DFT results

r²SCAN run on HfAlSi (space group P3212) finished: ρ = 7.499 g/cm3, average nearest-neighbor distance ⟨dNN⟩ = 2.718 Å, a-axis lattice constant = 5.095 Å, lattice parameter c = 6.901 Å, ⟨d⟩ from the Hf site to its 12 NNs = 2.950 Å